MGGAC predicts that ZrAg6Al (P4/mmm) has a DOS near EF (about ±0.2 eV) of 0.315 states/eV per atom.

DFT-PBEsol gives TiIr2Al5 (I4/mmm) an elastic stiffness constant C33 of 218.8 GPa, an elastic stiffness constant C44 of 96.25 GPa, a Poisson's ratio (Voigt–Reuss–Hill average) of 0.238, a longitudinal acoustic velocity (polycrystalline average) of 5.859 km s⁻¹, an aggregate shear-wave velocity VS of 3.436 km s⁻¹ and a Debye temperature derived from elastic moduli of 461.9 K.

DFT (r2SCAN) predicts that Zr2PdCu3Al2 (P3m1) has a formation energy from the elements of -0.51 eV/atom.

PET-OMat-S (machine-learned potential) predicts that LiTbNiSn (F-43m) has a modulus of rigidity (Hill average) of 54.14 GPa, a Hill-averaged Young's modulus of 133.1 GPa, an elastic stiffness constant C11 of 148.8 GPa, an elastic stiffness constant C12 of 48.36 GPa, an elastic stiffness constant C44 of 56.93 GPa and a Poisson's ratio (Voigt–Reuss–Hill average) of 0.229.

HSEsol predicts that ordered Cs0.5Rb0.5NaSe0.5S0.5 (Pm) (remark: doubtful: it includes the strain energy of another functional's geometry) has an E − E(Imm2 ordering) of -0.332 meV atom⁻¹.

LAK predicts that Hf2Zr2Al3 (P6/mmm) (-1% biaxial strain in the (0001) plane) has a DOS near EF (about ±0.2 eV) of 0.446 states/eV per atom.

DFT (r2SCAN) gives TaNbAsP (Cm) (+3% shear strain between [100] and [010]) a nearest-neighbor distance averaged over all atoms of 2.546 Å, a minimum distance from Ta to its nearest neighbors of 2.529 Å and a maximum first-shell Ta–neighbour separation r_max of 2.641 Å.

DFT-PBEsol predicts that FeCu2 (Fmmm) (under biaxial strain of +1.5% in the (001) plane) (remark: not the ground state) has a magnetic moment of 0.00 μB per atom.